corkite (PbFe3(PO4)(SO4)(OH)6) by HSE06 -> calculated minimum vertical gap between the valence and conduction bands 3.74 eV, calculated band-gap energy (incl. SOC) 3.73 eV